[r²SCAN] GaAl3Sb3As [Pm, No. 6]: calculated lowest direct band-gap energy E_dir = 0.614 eV
[GLLB-SC] Cu2HgSiSeS2Te [Cm], -1% uniaxial strain along [100]: calculated lowest direct band-gap energy E_dir = 1.139 eV